First-principles data

the electron-induced loss of a singly charged sulfur cation from gas-phase AsS<sub>2</sub> leaving neutral AsS and 2 free electrons was studied in ωB97M-V//ωB97X-D3(BJ) (remark: not checked against measurements), where its thermochemical threshold energy at 0 K equals 12.90 eV.
the gas-phase ion-pair formation e⁻ + ZnMe(OAc) → Zn(OAc)⁺ + CH3⁻ + e⁻ was studied in r2SCAN-D4//ωB97X-D3(BJ) (remark: not checked against measurements), where its thermochemical threshold energy at 0 K equals 11.14 eV.
Within r2SCAN-D4//ωB97X-D3(BJ), the gas-phase ion-pair dissociation e⁻ + GeHCl → GeCl⁺ + H⁻ + e⁻ (remark: not checked against measurements) is found to have a thermochemical threshold energy at 0 K of 9.51 eV.
AlH(SiH<sub>3</sub>)⁺ formation from gas-phase AlH<sub>2</sub>(SiH<sub>3</sub>) (e⁻ + AlH<sub>2</sub>(SiH<sub>3</sub>) → AlH(SiH<sub>3</sub>)⁺ + H + 2e⁻) was studied in CCSD(T)//ωB97X-D3(BJ) (remark: not checked against measurements), where its thermochemical threshold energy at 0 K equals 10.12 eV.
Within PBE0-D3(BJ)//ωB97X-D3(BJ), the gas-phase dissociative ionization e⁻ + TaF5(PMe3) → TaF4(PMe3) + F⁺ + 2 e⁻ (remark: not checked against measurements) is found to have a thermochemical threshold energy at 0 K of 23.52 eV.
the gas-phase dissociative electron attachment e⁻ + SiH(SiH3)2 → Si(SiH3)2 + H⁻ was studied in r2SCAN-D4//ωB97X-D3(BJ) (remark: not checked against measurements), where its thermochemical threshold energy at 0 K equals 2.61 eV.
the gas-phase dissociative ionization e⁻ + GeH2(iPr) → GeH2 + iPr⁺ + 2 e⁻ was studied in CCSD(T)//ωB97X-D3(BJ) (remark: not checked against measurements), where its thermochemical threshold energy at 0 K equals 9.32 eV.
the gas-phase dissociative ionization e⁻ + AlH2(AsH3) → AlH(AsH3)⁺ + H + 2 e⁻ was studied in r2SCAN-D4//ωB97X-D3(BJ) (remark: not checked against measurements), where its thermochemical threshold energy at 0 K equals 9.40 eV.
the gas-phase ion-pair formation e⁻ + Si(nPr)Cl → SiCl⁻ + nPr⁺ (rearranged) + e⁻ was studied in CCSD(T)//ωB97X-D3(BJ) (remark: not checked against measurements), where its thermochemical threshold energy at 0 K equals 9.03 eV.
Within ωB97M-V//ωB97X-D3(BJ), the CF<sub>3</sub>C(O)C(CF<sub>3</sub>)<sub>2</sub>⁺ (weakly bound adduct) + F⁻ channel in electron-impact dipolar dissociation of gas-phase C<sub>5</sub>F<sub>10</sub>O (parent molecule: perfluoro(3-methyl-2-butanone)) (remark: not checked against measurements) is found to have a thermochemical threshold energy at 0 K of 8.82 eV.
the gas-phase dissociative electron attachment e⁻ + FeH(CO)4 → Fe(CO)4 + H⁻ was studied in B2GP-PLYP-D3(BJ)//ωB97X-D3(BJ) (remark: not checked against measurements; the double hybrid and the other functionals disagree; a ground state's spin is unsure; spin-contaminated), where its thermochemical threshold energy at 0 K equals 2.58 eV.
the gas-phase dissociative electron attachment e⁻ + SiF(OEt) → SiF⁻ + OEt was studied in PBE0-D3(BJ)//ωB97X-D3(BJ) (remark: not checked against measurements; a structure keeps a stray imaginary mode), where its thermochemical threshold energy at 0 K equals 3.76 eV.
the gas-phase dissociative electron attachment e⁻ + Si(OMe)3 → Si(OMe)2 + OCH3⁻ was studied in PBE0-D3(BJ)//ωB97X-D3(BJ) (remark: not checked against measurements), where its thermochemical threshold energy at 0 K equals 1.39 eV.
the gas-phase dissociative ionization e⁻ + GeHBr → GeBr + H⁺ + 2 e⁻ was studied in B2GP-PLYP-D3(BJ)//ωB97X-D3(BJ) (remark: not checked against measurements), where its thermochemical threshold energy at 0 K equals 16.26 eV.
Within r2SCAN-D4//ωB97X-D3(BJ), the electron-induced loss of a singly charged chlorine cation from gas-phase SnCl<sub>3</sub>(OSiH<sub>3</sub>) leaving neutral SnCl<sub>2</sub>(OSiH<sub>3</sub>) and 2 free electrons (remark: not checked against measurements) is found to have a thermochemical threshold energy at 0 K of 16.53 eV.
Within ωB97M-V//ωB97X-D3(BJ), the gas-phase dissociative ionization e⁻ + Ge(NMe2)2 → Ge(NMe2) + NMe2⁺ + 2 e⁻ (remark: not checked against measurements; a ground state's spin is unsure; the ion is taken intact, though it has a lower isomer) is found to have a thermochemical threshold energy at 0 K of 11.70 eV.
the gas-phase dissociative ionization e⁻ + Pd(hfac)2 → Pd(hfac) + hfac⁺ (rearranged) + 2 e⁻ (hfac: hexafluoroacetylacetonato) was studied in r2SCAN-D4//ωB97X-D3(BJ) (remark: not checked against measurements), where its thermochemical threshold energy at 0 K equals 13.95 eV.
Within r2SCAN-D4//ωB97X-D3(BJ), the gas-phase ion-pair dissociation e⁻ + ZrH<sub>3</sub>Cl → ZrH<sub>2</sub>Cl⁺ + H⁻ + e⁻ (remark: not checked against measurements) is found to have a thermochemical threshold energy at 0 K of 9.78 eV.
Within PBE0-D3(BJ)//ωB97X-D3(BJ), the gas-phase dissociative electron attachment e⁻ + Zr(MeCp)Me → Zr(MeCp) + CH3⁻ (remark: not checked against measurements; a ground state's spin is unsure) is found to have a thermochemical threshold energy at 0 K of 3.03 eV.
the gas-phase dissociative electron attachment e⁻ + RhCp(CO)(NMe3) → RhCp(NMe3)⁻ + CO was studied in ωB97M-V//ωB97X-D3(BJ) (remark: not checked against measurements; the double hybrid and the other functionals disagree; a ground state's spin is unsure), where its thermochemical threshold energy at 0 K equals 2.08 eV.
the gas-phase dissociative electron attachment e⁻ + Hhfac → CF3C(O)CHC(CF2)OH + F⁻ (parent molecule: hexafluoroacetylacetone (enol)) was studied in r2SCAN-D4//ωB97X-D3(BJ) (remark: not checked against measurements), where its thermochemical threshold energy at 0 K equals 1.32 eV.
Within B2GP-PLYP-D3(BJ)//ωB97X-D3(BJ), the gas-phase dissociative electron attachment e⁻ + Hthd → (CH3)3CC(O)CHC(OH)C(CH2)(CH3)2⁻ (rearranged) + H (parent molecule: 2,2,6,6-tetramethyl-3,5-heptanedione (enol)) (remark: not checked against measurements) is found to have a thermochemical threshold energy at 0 K of 1.47 eV.
the gas-phase dissociative ionization e⁻ + MoCpMe → MoMe + Cp⁺ + 2 e⁻ was studied in B2GP-PLYP-D3(BJ)//ωB97X-D3(BJ) (remark: not checked against measurements), where its thermochemical threshold energy at 0 K equals 11.73 eV.
Within r2SCAN-D4//ωB97X-D3(BJ), dissociative electron attachment to gas-phase RuCl3(NH2) yielding RuCl2(NH2)⁻ + Cl (remark: not checked against measurements) is found to have a thermochemical threshold energy at 0 K of 0.54 eV.
the gas-phase dissociative electron attachment e⁻ + Rh(Me-amd)(CO)2 → Rh(Me-amd)(CO)⁻ + CO (Me-amd: N,N'-dimethylacetamidinato) was studied in B2GP-PLYP-D3(BJ)//ωB97X-D3(BJ) (remark: not checked against measurements), where its thermochemical threshold energy at 0 K equals 1.10 eV.
the gas-phase ion-pair dissociation e⁻ + SnI<sub>2</sub> → SnI⁺ + I⁻ + e⁻ was studied in r2SCAN-D4//ωB97X-D3(BJ) (remark: not checked against measurements), where its thermochemical threshold energy at 0 K equals 6.73 eV.
O⁻ production by DEA to gas-phase VO(NH<sub>2</sub>) with V(NH<sub>2</sub>) as the neutral fragment was studied in PBE0-D3(BJ)//ωB97X-D3(BJ) (remark: not checked against measurements), where its thermochemical threshold energy at 0 K equals 4.60 eV.
Within ωB97M-V//ωB97X-D3(BJ), the gas-phase dissociative electron attachment e⁻ + ZnMe(dmp) → Zn(dmp)⁻ (rearranged) + CH3 (dmp: 3-dimethylaminopropyl) (remark: not checked against measurements) is found to have a thermochemical threshold energy at 0 K of 2.68 eV.
Within r2SCAN-D4//ωB97X-D3(BJ), the gas-phase dissociative electron attachment e⁻ + WCl5(SMe2) → WCl5⁻ + Me2S (remark: not checked against measurements) is found to have a thermochemical threshold energy at 0 K of -2.16 eV.
the gas-phase dissociative electron attachment e⁻ + GaCl2(NC4H8) → GaCl(NC4H8) + Cl⁻ (ligand: pyrrolidino) was studied in ωB97M-V//ωB97X-D3(BJ) (remark: not checked against measurements), where its thermochemical threshold energy at 0 K equals 0.78 eV.
the gas-phase dissociative ionization e⁻ + SeO(OH)2 → SeO(OH)⁺ + OH + 2 e⁻ was studied in CCSD(T)//ωB97X-D3(BJ) (remark: not checked against measurements), where its thermochemical threshold energy at 0 K equals 11.84 eV.
the electron-induced ion-pair dissociation of gaseous CrO<sub>2</sub>Cl(NH<sub>2</sub>) into NH<sub>2</sub>⁺ and CrO<sub>2</sub>Cl⁻ was studied in ωB97M-V//ωB97X-D3(BJ) (remark: not checked against measurements; unsure, as CCSD(T) disagrees; the double hybrid and the other functionals disagree), where its thermochemical threshold energy at 0 K equals 10.19 eV.